Q: What does PBEsol ΔSCF on r2SCAN+rVV10 geometries give for a surface O atom (bonded to Si, and to Ru of the adsorbate; 0.5 Å below the adsorbate-free surface's top heavy atom) beside the adsorbed product of the step O-Ru(C5H5)(CO)2* + H2O → O-Ru(OH)(CO)2* + CpH (earlier: RuCpEt(CO)2 binds at O-H and loses Et as C2H6) on low-cristobalite SiO2 (101) facet terminated by single silanols at 4.9/nm² (coverage 0.61 per nm²) (remark: its lab check passed, but had no case like this; the product may have lower forms)?
A: The O 1s core-electron binding energy (CEBE) from the adsorbate-free substrate's vacuum level on a scale anchored to one measured line is 536.48 eV and the O 1s CLS relative to the substrate component is -1.47 eV.